DFT results

O + Ca system (two neutral atoms in free space), lowest-energy state found, with respect to the isolated atoms | scalar-relativistic Hartree-Fock (remark: not checked against measurements) | potential energy of interaction with the atoms 0.35 Å apart: 1036.5 eV | potential energy of interaction with the atoms 0.4 Å apart: 757.7 eV | potential energy of interaction with the atoms 0.45 Å apart: 570.0 eV | potential energy of interaction with the atoms 0.5 Å apart: 431.3 eV | potential energy of interaction with the atoms 0.6 Å apart: 240.9 eV | potential energy of interaction with the atoms 0.7 Å apart: 133.8 eV
molybdenum disilicide [I4/mmm, tetragonal], freestanding [001]-oriented nanowire, 0.63 nm in diameter,, wire stoichiometry Mo₆Si₁₂, 18 atoms in the 1D unit cell, temperature 300 K, axial current flow | DFT-r2SCAN (remark: not checked against measurements; another spin state competes) | ballistic conductance: 4.78 G₀ | Sharvin conductance per unit cross section GSh/A: 1.20 ×10¹⁵ S/m² | area-normalized ballistic conductance relative to bulk: 10.0 | σ/σ_bulk in the constant relaxation time approximation with τ = τ_bulk: 7.26
A15 V₃As, r2SCAN-relaxed structure | r2SCAN + Boltzmann transport with a constant mean free path (remark: this method missed its lab check) | nH(295 K) from the magnitude of the mean Hall coefficient: 0.857 ×10²² cm⁻³ | Hall mobility per nm of mean free path at 295 K: 3.02 cm²/Vs
e + SiH(OH) → OH + SiH+ + 2e (dissociative ionization, gas phase) | CCSD(T)//ωB97X-D3(BJ) (remark: not checked against measurements) | minimum energy thermochemically required for the reaction at 0 K: 13.04 eV
low-density a-InGaZnO₄ (ρ = 5.53 g/cm³), O atom (bonded to 1 In, 1 Ga and 2 Zn; to 1 In, 1 Ga and 1 Zn without the defect; 2.87 Å from the defect) at an O vacancy holding one H (charge -1; as H on metal; the missing O was bonded to 2 In, 1 Ga and 1 Zn; nearest metals Zn at 1.6 Å, In at 2.0 Å, In at 2.7 Å, Ga at 3.3 Å and Zn at 3.4 Å) | DFT-r2SCAN (remark: not checked against measurements; a learned potential made the glass; metals trap two of the electrons, and in HSE06 such forms are almost never as stable as charge +1; includes a lasting rearrangement of the glass; without the cell's charged background, about 0.2 eV higher per unit of positive charge; with the core hole its sign may differ) | initial-state O 1s core-level shift (CLS) from the mean O binding energy in the defect-free film: 0.13 eV | defect-induced initial-state shift in the O 1s binding energy of the same atom: 0.34 eV
hydroxylated α-cristobalite SiO₂(101) (4.9 OH/nm², single silanols), etch step (*O)2GeF2 + H2O(g) → (*O)GeF2(OH) + *OH (H2O breaking the Ge-O back bond; once the site has reacted with 1 HF; Ge in place of the reacting Si atom), lateral cell size: 1.63 nm² | r2SCAN+rVV10 | r(Ge–O) (newly formed bond, product): 1.77 Å | r(O–H) (newly formed bond, product): 0.98 Å
alpha-Ga2O3 [R-3c], N on O's site, charge -1, no free-carrier scattering, 1e20 defects/cm³, averaged over directions | PBEsol (partly with r2SCAN force constants) + T-matrix and Boltzmann transport (remark: the same calculation in r2SCAN missed its lab check on dopants that give free carriers; the defect's scattering is probably a little low) | κph at room temperature for a 20 nm phonon-boundary scattering length: 5.60 W m⁻¹ K⁻¹ | κph at room temperature for a 100 nm phonon-boundary scattering length: 8.63 W m⁻¹ K⁻¹ | κph at room temperature for a 1000 nm phonon-boundary scattering length: 12.6 W m⁻¹ K⁻¹
a-HfO₂ with a surface OH coverage of 6.7 per nm², reaction [C2H5O]* + HfCl4 → Cl* + [C2H5O]HfCl3 at a full inhibitor layer of ethanol (bound by EtOH + OH* → C2H5O* + H2O; 5.9 per nm²), less one molecule per cell,, cell footprint 1.19 nm², gas pressure set to 10 Pa | transition-state theory on rev-vdW-DF2//r2SCAN+rVV10 (remark: not checked against measurements; from a constrained structure, not a true saddle; in the adsorbed product the ligand only bridges to the surface; one patch of a glass that a learned potential made; the top may be a constrained point on the way into the layer; with estimated vibrations) | decadic logarithm of the reverse reaction rate constant, k in s⁻¹, at 250 °C: 3.9
an O vacancy with 2 N in place of 2 O beside it near the interface of amorphous SiO2 on amorphous InGaZnO4 (model 2), 3.2 Å into the amorphous InGaZnO4 from interface 1 | DFT-HSE06 (remark: one site in one model; a metastable level; the glass itself may hold the carrier; the defect moves or rebonds away from this site; includes a wider rearrangement of the stack; this method missed its lab check) | defect level (+3/+2) above EV of a-InGaZnO₄: 2.43 eV
As dangling-bond defect (two As–Ga back bonds, one As–Al) in the interfacial region of Al₂O₃ on As-terminated GaAs(001), 1.0 Å into the GaAs from interface 2, the lower As-terminated (001) face of GaAs against Al2O3, total charge 0, reaction: As• + H2 → As-H + H | LC-ωPBE + transition-state theory with a kT/h prefactor (remark: one path at one site in one model; the released atom ends up bonded, not free; not checked against measurements) | log10 of the ZPE-corrected forward rate constant in s⁻¹ at 125 °C: 3.4 | log10 of the ZPE-corrected forward rate constant in s⁻¹ at 400 °C: 7.5
bare Ru(0001) versus amorphous SiO2 with 4.1 OH per nm², initial uptake of bis(cyclopentadienyl)ruthenium after the inhibitor acetylacetone (enol) (100 Pa; a full layer wherever it stays), precursor at 10 Pa | transition-state theory on optB88-vdW//r2SCAN+rVV10 (no better than guessing on published processes) (remark: r2SCAN+rVV10 missed its lab check on sticking probabilities; first steps on ideal surfaces, not a film's selectivity; one patch of a glass that a learned potential made; the slab has a lower form; this approach missed its lab check on selectivity; uptake on Ru(0001) may be too high) | log10 of the ratio of the uptake rate on Ru(0001) to that on SiO₂ at 150 °C: 5.1 | log10 of the ratio of the uptake rate on Ru(0001) to that on SiO₂ at 250 °C: 3.2 | log10 of the ratio of the uptake rate on Ru(0001) to that on SiO₂ at 350 °C: 1.9
CHNH₂(a) → NH₂(a) + CH(a) on the ruthenium (10-11) surface | harmonic transition-state theory on rev-vdW-DF2 (remark: this method missed its lab check on barriers) | log10(k1/s⁻¹), forward step, T = 200 °C: 4.4 | log10(k1/s⁻¹), forward step, T = 300 °C: 6.0 | log10(k1/s⁻¹), forward step, T = 400 °C: 7.1 | lg(k_rev/s⁻¹) at 300 °C, site-normalised, unit coverages: -6.0